## adsorbed Au monomer at a type-B step (triangular microfacet) on Pd(111)
transition-state theory on RPBE with PBEsol's prefactor results
remark: the same calculation in r2SCAN+rVV10 missed its lab check on barriers; the slab's magnetism may be an artefact; the prefactor is assumed, and may be tenfold off
step-down rate per path via exchange with a step-edge atom at 25 °C: 220000 s⁻¹
step-down rate per path via exchange with a step-edge atom at 100 °C: 5e+06 s⁻¹
step-down rate per path via exchange with a step-edge atom at 250 °C: 1.8e+08 s⁻¹
step-down rate per path via exchange with a step-edge atom at 400 °C: 1.3e+09 s⁻¹

## Zr/Mo(110), single adatom at a close-packed step
transition-state theory on r²SCAN+rVV10 results
remark: this method missed its lab check on barriers; the slab's magnetism may be an artefact; the prefactor is assumed, and may be tenfold off
step-down rate per path via exchange with a step-edge atom at 25 °C: 6e-05 s⁻¹
step-down rate per path via exchange with a step-edge atom at 100 °C: 0.12 s⁻¹
step-down rate per path via exchange with a step-edge atom at 250 °C: 710 s⁻¹
step-down rate per path via exchange with a step-edge atom at 400 °C: 87000 s⁻¹

## isolated Co adatom at the A-type step (square microfacet) of Ir(111)
transition-state theory on PBEsol with r²SCAN+rVV10's prefactor results
remark: the same calculation in r2SCAN+rVV10 missed its lab check on barriers; the prefactor is assumed, and may be tenfold off
step-down rate per path via exchange with a step-edge atom at 25 °C: 0.00023 s⁻¹
step-down rate per path via exchange with a step-edge atom at 100 °C: 0.38 s⁻¹
step-down rate per path via exchange with a step-edge atom at 250 °C: 1800 s⁻¹
step-down rate per path via exchange with a step-edge atom at 400 °C: 190000 s⁻¹

## adsorbed Nb monomer at a type-B step (triangular microfacet) on Pt(111)
transition-state theory on RPBE with PBEsol's prefactor results
remark: the same calculation in r2SCAN+rVV10 missed its lab check on barriers; the adatom is metastable, as it's lower once it enters or rearranges the surface; the program warned about an electronic state; the prefactor is assumed, and may be tenfold off; only a scale, as the barrier is under 3 kT
step-down rate per path via exchange with a step-edge atom at 100 °C: 2.1e+11 s⁻¹
step-down rate per path via exchange with a step-edge atom at 250 °C: 4.9e+11 s⁻¹
step-down rate per path via exchange with a step-edge atom at 400 °C: 7.9e+11 s⁻¹

## isolated Ti adatom at the A-type step (square microfacet) of Mg(0001)
transition-state theory on r²SCAN+rVV10 results
remark: this method missed its lab check on barriers; the search for paths was incomplete; the adatom is metastable, as it's lower once it enters or rearranges the surface; a saddle lies slightly off the traced path; the prefactor is assumed, and may be tenfold off; only a scale, as the barrier is under 3 kT
step-down rate per path via exchange with a step-edge atom at 25 °C: 9.8e+11 s⁻¹
step-down rate per path via exchange with a step-edge atom at 100 °C: 1.1e+12 s⁻¹
step-down rate per path via exchange with a step-edge atom at 250 °C: 1.3e+12 s⁻¹
step-down rate per path via exchange with a step-edge atom at 400 °C: 1.4e+12 s⁻¹

## isolated Mg adatom at the A-type step (square microfacet) of Ag(111)
transition-state theory on RPBE with r²SCAN+rVV10's prefactor results
remark: the same calculation in r2SCAN+rVV10 missed its lab check on barriers; the prefactor is assumed, and may be tenfold off
step-down rate per path via exchange with a step-edge atom at 25 °C: 6.6e+09 s⁻¹
step-down rate per path via exchange with a step-edge atom at 100 °C: 2.1e+10 s⁻¹
step-down rate per path via exchange with a step-edge atom at 250 °C: 7.9e+10 s⁻¹

## isolated Pt adatom at the A-type step (square microfacet) of Cu(111)
transition-state theory on RPBE with r²SCAN+rVV10's prefactor results
remark: the same calculation in r2SCAN+rVV10 missed its lab check on barriers; the adatom is metastable, as it's lower once it enters or rearranges the surface; the prefactor is assumed, and may be tenfold off; only a scale, as the barrier is under 3 kT
step-down rate per path via exchange with a step-edge atom at 250 °C: 7.3e+10 s⁻¹
step-down rate per path via exchange with a step-edge atom at 400 °C: 1.4e+11 s⁻¹

## isolated Hf adatom at the A-type step (square microfacet) of Ti(0001)
transition-state theory on r²SCAN+rVV10 with PBEsol's prefactor results
remark: this method missed its lab check on barriers; the prefactor is assumed, and may be tenfold off
step-down rate per path via exchange with a step-edge atom at 25 °C: 18000 s⁻¹
step-down rate per path via exchange with a step-edge atom at 100 °C: 720000 s⁻¹
step-down rate per path via exchange with a step-edge atom at 250 °C: 5e+07 s⁻¹
step-down rate per path via exchange with a step-edge atom at 400 °C: 5.2e+08 s⁻¹

## adsorbed Ta monomer at a type-B step (triangular microfacet) on Os(0001)
transition-state theory on r²SCAN+rVV10 results
remark: this method missed its lab check on barriers; the prefactor is assumed, and may be tenfold off
step-down rate per path via exchange with a step-edge atom at 25 °C: 4.1e-07 s⁻¹
step-down rate per path via exchange with a step-edge atom at 100 °C: 0.0024 s⁻¹
step-down rate per path via exchange with a step-edge atom at 250 °C: 47 s⁻¹
step-down rate per path via exchange with a step-edge atom at 400 °C: 11000 s⁻¹

## adsorbed Ag monomer at a type-B step (triangular microfacet) on Zr(0001)
transition-state theory on PBEsol results
remark: the same calculation in r2SCAN+rVV10 missed its lab check on barriers; the prefactor is assumed, and may be tenfold off
step-down rate per path via exchange with a step-edge atom at 25 °C: 780000 s⁻¹
step-down rate per path via exchange with a step-edge atom at 100 °C: 1.4e+07 s⁻¹
step-down rate per path via exchange with a step-edge atom at 250 °C: 3.7e+08 s⁻¹
step-down rate per path via exchange with a step-edge atom at 400 °C: 2.3e+09 s⁻¹

## adsorbed Al monomer at a type-B step (triangular microfacet) on Au(111)
transition-state theory on RPBE with r²SCAN+rVV10's prefactor results
remark: the same calculation in r2SCAN+rVV10 missed its lab check on barriers; the adatom is metastable, as it's lower once it enters or rearranges the surface; the prefactor is assumed, and may be tenfold off; only a scale, as the barrier is under 3 kT
step-down rate per path via exchange with a step-edge atom at 25 °C: 3.3e+12 s⁻¹
step-down rate per path via exchange with a step-edge atom at 100 °C: 3.4e+12 s⁻¹
step-down rate per path via exchange with a step-edge atom at 250 °C: 3.4e+12 s⁻¹
step-down rate per path via exchange with a step-edge atom at 400 °C: 3.5e+12 s⁻¹

## isolated Mg adatom at the A-type step (square microfacet) of Ni(111)
transition-state theory on r²SCAN+rVV10 with RPBE's prefactor results
remark: this method missed its lab check on barriers; the prefactor is assumed, and may be tenfold off
step-down rate per path via exchange with a step-edge atom at 25 °C: 0.00059 s⁻¹
step-down rate per path via exchange with a step-edge atom at 100 °C: 0.78 s⁻¹
step-down rate per path via exchange with a step-edge atom at 250 °C: 2800 s⁻¹
step-down rate per path via exchange with a step-edge atom at 400 °C: 270000 s⁻¹